First-principles data

r2SCAN+U+rVV10 predicts that NH4VBr3 (P6_3) has an energy of formation of -0.80 eV per atom.
r2SCAN+U+rVV10 predicts that manganese tetrafluoride (MnF4) (C2/c) has an energy of formation of -2.42 eV per atom. Experimentally, MnF4 (phase not stated) has a formation enthalpy of -1108 kJ/mol (298 K).
HSE06 gives ZnMn3O(PO4)3 (P21/m) a sizes of the largest moments within atomic spheres (Mn) of 3.43 μB.
r²SCAN gives strontium magnesium aluminum nitride (SrMg2Al2N4) (Cm) a mean electron mass of 0.32 electron masses.
r2SCAN+rVV10 predicts that nickel telluride (Ni2Te) (P-3m1) has a width of hyperbolic range of 0.10 eV and a mean interband ε2 from 800 to 2500 nm of 29.
r²SCAN gives FePd12Sn3 intermetallic (P4/mmm) a mean Bader basin volume (Fe) of 11.0 Å³, a mean Bader basin volume (Pd) of 16.1 Å³ and a mean Bader basin volume (Sn) of 15.5 Å³.
r²SCAN gives Sc8Sb3PTe4 (R-3m) a shear modulus of 42.9 GPa, a Young's modulus of 107 GPa, a Poisson ratio of 0.25, a density of 5.32 g/cm³, a hydrostatic bulk modulus of 70.3 GPa and a universal anisotropy index of 0.61.
r²SCAN predicts that Mg5Sn2 intermetallic (Cmcm) has a width of hyperbolic range of 0.00 eV and a mean interband ε2 from 800 to 2500 nm of 29.
r²SCAN predicts that LaFeRhP2 (I-4m2) has a plasma frequency of 2.46 eV, a rms Fermi velocity of 2.36 ×10⁵ m/s, a resistivity times mean free path of 20.2 ×10⁻¹⁶ Ω m², a lowest plasma frequency of 2.20 eV, a highest plasma frequency of 2.58 eV and a resistivity times mean free path along best axis of 18.4 ×10⁻¹⁶ Ω m².
r²SCAN predicts that lanthanum plutonium nitride (LaPu2N4) (Cmc2_1) has a mean Bader basin volume (La) of 18.8 Å³, a mean Bader basin volume (Pu) of 16.5 Å³ and a mean Bader basin volume (N) of 14.0 Å³.
r2SCAN+rVV10 gives calcium phosphide (Ca5P3) (Pnma) a mean Bader charge (Ca) of 1.34 e and a mean Bader charge (P) of -2.13 e.
r²SCAN predicts that hafnium ruthenium gallium silicide (Hf2Ru5GaSi2) (P4/mbm) has an absorption of a small sphere in water (400 to 700 nm) of 8.9 μm²/μm³ and an absorption of a small sphere in water (700 to 1350 nm) of 3.0 μm²/μm³.